tetragonal Cs$_{3}$AgAuI (I4/mmm)
functional: SCAN
remark: doubtful: it includes the strain energy of another functional's geometry
energy of mixing from Cs3Au2I and Cs3Ag2I in the P4/mmm structure: 2.720 meV/atom

tetragonal Cs$_{6}$Ag$_{3}$AuI$_{2}$ (I4mm)
functional: SCAN
remark: doubtful: it includes the strain energy of another functional's geometry
energy of mixing from Cs3Au2I and Cs3Ag2I in the P4/mmm structure: 1.470 meV/atom

tetragonal Cs$_{6}$AgAu$_{3}$I$_{2}$ (I4mm)
functional: DFT-LDA
remark: doubtful: it includes the strain energy of another functional's geometry
energy of mixing from Cs3Au2I and Cs3Ag2I in the P4/mmm structure: 0.889 meV/atom